Calculated properties

formula; system; functional; remark; result
amorphous InGaO_x (In/Ga = 1/1); "O atom (bonded to 2 In and 1 Ga; 3.46 Å from the defect) at an O vacancy with one H 3.2 Å away (charge -1; as H on metal; the missing O was bonded to 3 In and 1 Ga; the metals nearest to the vacant site are Ga at 1.7 Å, In at 1.8 Å, In at 2.5 Å, Ga at 3.6 Å and Ga at 3.7 Å)"; DFT (r2SCAN); "such values missed their lab check; a learned potential made the glass; metals trap two of the electrons, and in HSE06 such forms are almost never as stable as charge +1"; "nuclear quadrupole coupling constant C_Q of ¹⁷O 5.35 MHz; EFG tensor asymmetry 0.43"
amorphous InGaZnO4 (cooled at 3 K/ps); "O atom (bonded to 2 In and 1 Zn; 3.33 Å from the defect) at an O vacancy (charge +2; the missing O was bonded to 2 In, 1 Ga and 1 Zn; nearest metals Zn at 2.3 Å, Ga at 2.3 Å, In at 2.4 Å, In at 2.4 Å and Zn at 3.7 Å)"; HSE06 on r2SCAN geometries; "such values missed their lab check; a learned potential made the glass"; nuclear quadrupole coupling constant C_Q of ¹⁷O 4.09 MHz
In-Ga-Zn oxide (amorphous, 3:1:2 metal atomic ratio); "O atom (bonded to 4 In; 3.60 Å from the defect) at interstitial H (charge -1; as H on metal; nearest metals In at 1.9 Å, In at 2.0 Å, Zn at 2.3 Å, Zn at 2.8 Å and In at 3.2 Å)"; HSE06 on r2SCAN geometries; "such values missed their lab check; a learned potential made the glass; usually not the lowest form at this charge"; nuclear quadrupole coupling constant C_Q of ¹⁷O -2.35 MHz
amorphous GaZnO_x (Ga/Zn = 1/5); "O atom (bonded to 4 Zn; 3.71 Å from the defect) at interstitial H (charge +1; as a hydroxyl; nearest metals Zn at 2.4 Å, Zn at 2.6 Å, Zn at 3.1 Å, Ga at 3.1 Å and Zn at 3.1 Å)"; DFT (r2SCAN); "such values missed their lab check; a learned potential made the glass"; "nuclear quadrupole coupling constant C_Q of ¹⁷O -1.58 MHz; EFG tensor asymmetry 0.21"
In-Ga-Zn oxide (amorphous, 2:1:3 metal atomic ratio); "O atom (bonded to 1 In, 2 Ga and 1 Zn; 3.30 Å from the defect) at an O vacancy with one H 3.7 Å away (charge +1; as H on metal; the missing O was bonded to 3 In and 2 Zn; the metals nearest to the vacant site are Zn at 2.2 Å, In at 2.2 Å, In at 2.3 Å, In at 2.5 Å and Zn at 2.5 Å)"; HSE06 on r2SCAN geometries; "such values missed their lab check; a learned potential made the glass; the sign means little, as η is near 1"; nuclear quadrupole coupling constant C_Q of ¹⁷O 3.42 MHz
amorphous Ga-Zn oxide (Ga:Zn = 1:1); "O atom (bonded to 1 Ga and 2 Zn; 3.13 Å from the defect) at an O vacancy (charge 0; the missing O was bonded to 2 Ga and 1 Zn; nearest metals Ga at 1.6 Å, Zn at 1.7 Å, Ga at 2.8 Å, Zn at 3.0 Å and Ga at 3.2 Å)"; HSE06 on r2SCAN geometries; "such values missed their lab check; a learned potential made the glass"; nuclear quadrupole coupling constant C_Q of ¹⁷O 5.88 MHz
In-Ga-Zn oxide (amorphous, 3:2:1 metal atomic ratio); "O atom (neighbours In at 2.13 Å (which has 5 O), In at 2.29 Å (5 O), In at 2.32 Å (6 O), In at 2.33 Å (5 O); 2.4 Å from the defect) at an O vacancy (charge 0; the missing O was bonded to 3 In; nearest metals In at 1.9 Å, In at 1.9 Å, In at 2.5 Å, In at 3.0 Å and Ga at 3.4 Å)"; DFT (r2SCAN); "such values missed their lab check; a learned potential made the glass"; "nuclear quadrupole coupling constant C_Q of ¹⁷O -2.38 MHz; EFG tensor asymmetry 0.48"
amorphous In-Ga oxide (In:Ga = 1:5); O atom (bonded to 1 In and 3 Ga at 1.84 to 2.25 Å), defect-free, quenched sample 4; LAK on r2SCAN geometries; "such values missed their lab check; a learned potential made the glass"; nuclear quadrupole coupling constant C_Q of ¹⁷O 2.05 MHz